Calculated properties

A surface Hf atom (bonded to 6 O, and to N of the adsorbate; 1.0 Å below the adsorbate-free surface's top heavy atom) beside reacted ZrCp(NMe2)3 (turned into C11H24N3Zr (with H from the slab, on Hf and O)) on hydroxylated monoclinic HfO2(001), with 7.6 bridging OH per nm² (coverage 0.95 per nm²) was studied in r2SCAN+rVV10 (remark: other products may be lower), where its shortest bond length Hf-O equals 2.05 Å, its longest bond length Hf-O equals 2.28 Å and its bond length Hf-N (to the adsorbate) equals 2.37 Å.